Calculated properties

BaCl₂F₈ (I-4) by DFT-r2SCAN -> crystal density 3.45 g/cm3, cohesive energy (E_coh) 2.71 eV/atom
Fe₄BaAs₄ (P4/mmm), spin-restricted by DFT-r2SCAN -> mean atomic volume 19 A^3/atom
Zn₂MnHf (P3m1) by DFT-r2SCAN -> mean atomic volume 16 A^3/atom
Cd3Cr9TeS15 (Pm), (100) surface by DFT-r2SCAN (remark: may be polar) -> surface energy σ 0.8 J/m2
Ge₂S₃ (R-3) by r²SCAN+rVV10 -> crystal density 3.29 g/cm3, cohesive energy (E_coh) 3.82 eV/atom
CoFe₃As₄ (P2₁/m) by DFT-r2SCAN -> G 88 GPa, Young modulus 208 GPa
Cu2HgBeO5 (P21/c) by r²SCAN+rVV10 -> mean atomic volume 12 A^3/atom
VCuSi (P4/nmm) by DFT-r2SCAN -> mean atomic volume 13 A^3/atom
Rb₃OI (Pm-3m) by AFQMC on the volume (with the RPA's size correction and r²SCAN's curve) -> V0 (AFQMC) 34.05 A^3/atom, B_AFQMC 19 GPa
Sn₈Mn₁₆Nb₇Ta (Fm-3m), double counting: fixed, bands: r2scan, kelvin: 600 by r²SCAN+DMFT at 600 K with a fixed double counting -> spectral weight on magnetic ions normalised to the total at the poorer edge of the DMFT energy gap, assigned 0 if there is no gap or a broad band sets it 0.00 %
BiGa₅P₄ (Pm) by r²SCAN+rVV10 -> crystal density 5.17 g/cm3, E_compound − E_competing phases 40 meV atom⁻¹, cohesive energy (E_coh) 3.56 eV/atom, density of states at the Fermi level 0.06 per eV per atom
CuCoF3 (C2/m) by r²SCAN+U -> net magnetic moment μ 0.0 μB per atom